formula, system, functional, remark, ⁹¹Zr dipolar hyperfine term T (A∥ = a_iso + 2T) [MHz]
baddeleyite (zirconium(IV) oxide), "Cl replacing O, charge 0, spin 1/2, on the O site with 3 Zr at a mean 2.09 Å, about C1 symmetry, nucleus: Zr with 7 O at 2.06 to 2.30 Å, 5.58 Å from the atom with the most spin", r2SCAN on HSE06 geometries, "hardly checked against measurements for such a metal; the orbital term is left out, and may be large; the isotropic part lacks core polarization; in a test radical the isotropic part was over 25% off the all-electron value", 0.35